Simulation summary

Al1 Ta1 in P4/mmm was studied in GGA-PBE, where its lowest zone-center optical phonon frequency (negative if imaginary) equals 210.2 cm-1.
Within rev-vdW-DF2, CdCl2-type nickel dichloride (ε_biax = +1% in the (0001) plane) is found to have a lowest zone-center optical phonon frequency (negative if imaginary) of 166.4 cm-1.